Simulation summary

CuY3O6 (P2/m) / SevenNet-0 (machine-learned potential) / energy of formation -2.79 eV per atom